Formula	Symmetry	Theory	ΔEf [eV atom⁻¹]
GeAs4STe6	P-3m1	rVV10	-0.04